{"formula": "La2Ni3CuSi4", "sg": "P-4m2, No. 115", "xc": "r²SCAN", "ρ × λ (worst axis) [×10⁻¹⁶ Ω m²]": 22.3}
{"formula": "SrRhC2", "sg": "P41, No. 76", "xc": "r²SCAN", "ρ × λ (worst axis) [×10⁻¹⁶ Ω m²]": 36.4}
{"formula": "La8Si3Te4S", "sg": "R-3m", "xc": "r2SCAN+rVV10", "ρ × λ (worst axis) [×10⁻¹⁶ Ω m²]": 36.8}
{"formula": "K3NaMg2F9", "sg": "P-3m1, No. 164", "xc": "r²SCAN", "ρ × λ (worst axis) [×10⁻¹⁶ Ω m²]": 103, "current spin polarization [%]": -100}
{"formula": "HfZr4Zn3", "sg": "P4/mmm, No. 123", "xc": "r²SCAN", "ρ × λ (worst axis) [×10⁻¹⁶ Ω m²]": 69.1}
{"formula": "Ag2Mn2AlS6", "sg": "C2/m, No. 12", "xc": "r²SCAN", "ρ × λ (worst axis) [×10⁻¹⁶ Ω m²]": 103, "current spin polarization [%]": 100}
{"formula": "LaMg5Ga2", "sg": "Immm, No. 71", "xc": "r²SCAN", "ρ × λ (worst axis) [×10⁻¹⁶ Ω m²]": 22.0}
{"formula": "LaSc5Sb6", "sg": "C2/m", "xc": "r2SCAN+rVV10", "ρ × λ (worst axis) [×10⁻¹⁶ Ω m²]": 59.7}
{"formula": "Mg3Au2Zn", "sg": "P4/mmm", "xc": "r²SCAN", "ρ × λ (worst axis) [×10⁻¹⁶ Ω m²]": 11.4}
{"formula": "CsAu3Ga2", "sg": "Pnma, No. 62", "xc": "r²SCAN", "ρ × λ (worst axis) [×10⁻¹⁶ Ω m²]": 58.4}
{"formula": "NiTe2Se2", "sg": "C2/m, No. 12", "xc": "r2SCAN+rVV10", "ρ × λ (worst axis) [×10⁻¹⁶ Ω m²]": 37.6, "current spin polarization [%]": 28}
{"formula": "KCo2As2", "sg": "I4/mmm, No. 139", "xc": "r²SCAN", "ρ × λ (worst axis) [×10⁻¹⁶ Ω m²]": 119}
{"formula": "Cr2Rh3Ir4", "sg": "C2/m, No. 12", "xc": "r²SCAN", "ρ × λ (worst axis) [×10⁻¹⁶ Ω m²]": 15.6}
{"formula": "WNi4", "sg": "I4/m", "xc": "r²SCAN", "ρ × λ (worst axis) [×10⁻¹⁶ Ω m²]": 15.3}
{"formula": "CaNbVIr2", "sg": "I-4m2, No. 119", "xc": "r²SCAN", "ρ × λ (worst axis) [×10⁻¹⁶ Ω m²]": 20.2, "current spin polarization [%]": 10}
{"formula": "Pd3Ag2Au4", "sg": "C2/m", "xc": "r²SCAN", "ρ × λ (worst axis) [×10⁻¹⁶ Ω m²]": 15.2}
{"formula": "CuAu2Zn6", "sg": "C2/m, No. 12", "xc": "r²SCAN", "ρ × λ (worst axis) [×10⁻¹⁶ Ω m²]": 11.9}
{"formula": "Y2Bi", "sg": "Pnma, No. 62", "xc": "r2SCAN+rVV10", "ρ × λ (worst axis) [×10⁻¹⁶ Ω m²]": 83.8, "current spin polarization [%]": 35}
{"formula": "Ca4CuZn3", "sg": "Pmm2, No. 25", "xc": "r²SCAN", "ρ × λ (worst axis) [×10⁻¹⁶ Ω m²]": 23.8}
{"formula": "Ag4Au3Zn", "sg": "Immm, No. 71", "xc": "r²SCAN", "ρ × λ (worst axis) [×10⁻¹⁶ Ω m²]": 10.6}
{"formula": "La3Ni2Cu4", "sg": "C2/m", "xc": "r²SCAN", "ρ × λ (worst axis) [×10⁻¹⁶ Ω m²]": 17.1}
{"formula": "YNiZn", "sg": "Pnma", "xc": "r²SCAN", "ρ × λ (worst axis) [×10⁻¹⁶ Ω m²]": 37.2}
{"formula": "YMgSi2", "sg": "Pnma, No. 62", "xc": "r²SCAN", "ρ × λ (worst axis) [×10⁻¹⁶ Ω m²]": 68.5}
{"formula": "AuSn2P", "sg": "R3m, No. 160", "xc": "r²SCAN", "ρ × λ (worst axis) [×10⁻¹⁶ Ω m²]": 14.1}
{"formula": "Hf2Ir3Si", "sg": "R-3m", "xc": "r²SCAN", "ρ × λ (worst axis) [×10⁻¹⁶ Ω m²]": 17.1}
{"formula": "SrLa2In3", "sg": "P4/mmm", "xc": "r²SCAN", "ρ × λ (worst axis) [×10⁻¹⁶ Ω m²]": 41.2}
{"formula": "ScAgSb2", "sg": "P4/nmm, No. 129", "xc": "r²SCAN", "ρ × λ (worst axis) [×10⁻¹⁶ Ω m²]": 53.8}
{"formula": "Ag3Zn3Ga2", "sg": "C2/m, No. 12", "xc": "r²SCAN", "ρ × λ (worst axis) [×10⁻¹⁶ Ω m²]": 11.2}
{"formula": "SrMn2C2", "sg": "I4/mmm, No. 139", "xc": "r²SCAN", "ρ × λ (worst axis) [×10⁻¹⁶ Ω m²]": 188}
{"formula": "Ti3NbPd2", "sg": "P4/mmm, No. 123", "xc": "r²SCAN", "ρ × λ (worst axis) [×10⁻¹⁶ Ω m²]": 14.1}
{"formula": "Cu4AgZn2", "sg": "Immm, No. 71", "xc": "r²SCAN", "ρ × λ (worst axis) [×10⁻¹⁶ Ω m²]": 13.3}
{"formula": "Pt4Cu3", "sg": "R3, No. 146", "xc": "r²SCAN", "ρ × λ (worst axis) [×10⁻¹⁶ Ω m²]": 17.4}